Q: What does rVV10 give for trigonal PtS$_4$Se$_2$Ti$_2$ (#156)?
A: The near-Fermi-level density of states (DOS, window half-width ≈ 0.2 eV) is 0.243 states/eV per atom.

Task: estimate the PBEsol+SOC result for Ag3AsSe4 (P-43m) (-0.8% biaxial strain in the (111) plane) (remark: doubtful).
Answer: near-Fermi-level density of states (DOS, window half-width ≈ 0.2 eV) 0.417 states/eV per atom

Task: estimate the DFT-HSE06 result for WMoIrCu (Pmmm).
Answer: near-Fermi-level density of states (DOS, window half-width ≈ 0.2 eV) 0.683 states/eV per atom and average electron speed at the Fermi level 4.963 10⁵ m/s

Q: What does optB88-vdW give for rhombohedral C$_2$Zr$_3$ (#160)?
A: The near-Fermi-level density of states (DOS, window half-width ≈ 0.2 eV) is 0.547 states/eV per atom.

Q: What does rVV10 give for trigonal S$_2$Se$_2$SnW (#164) (on the lattice of VSnS2Se2)?
A: The near-Fermi-level density of states (DOS, window half-width ≈ 0.2 eV) is 0.316 states/eV per atom.

Task: estimate the r2SCAN+rVV10 result for rhombohedral SnTe$_2$ (#166) (on the lattice of TiTe2).
Answer: near-Fermi-level density of states (DOS, window half-width ≈ 0.2 eV) 0.585 states/eV per atom and average electron speed at the Fermi level 6.601 10⁵ m/s

Q: What does DFT-HSE06 give for trigonal Co$_2$NiSi$_6$ (#164)?
A: The near-Fermi-level density of states (DOS, window half-width ≈ 0.2 eV) is 0.172 states/eV per atom.

Q: What does r2SCAN+SOC give for tetragonal PtRu$_2$ (#139)?
A: The near-Fermi-level density of states (DOS, window half-width ≈ 0.2 eV) is 0.862 states/eV per atom and the average electron speed at the Fermi level is 5.315 10⁵ m/s.

Task: estimate the DFT-PBEsol result for trigonal O$_3$V$_5$Zr (#157) (on the lattice of ZrAg5O3) (remark: doubtful: the run may have ended in a false, metastable or unconverged electronic or spin state).
Answer: near-Fermi-level density of states (DOS, window half-width ≈ 0.2 eV) 1.166 states/eV per atom, DOS spin polarization near E$_F$ 26.15 % and maximum local spin moment 0.960 μ_B

Task: estimate the HSE06+D3(BJ) result for trigonal Au$_2$Ga$_2$S$_3$Se (#156) (at 3 GPa).
Answer: near-Fermi-level density of states (DOS, window half-width ≈ 0.2 eV) 0.240 states/eV per atom

Task: estimate the DFT-PBEsol result for rhombohedral B$_2$Mo.
Answer: near-Fermi-level density of states (DOS, window half-width ≈ 0.2 eV) 0.307 states/eV per atom

Task: estimate the r2SCAN+rVV10 result for orthorhombic In$_3$La$_4$Pt (#25).
Answer: near-Fermi-level density of states (DOS, window half-width ≈ 0.2 eV) 0.827 states/eV per atom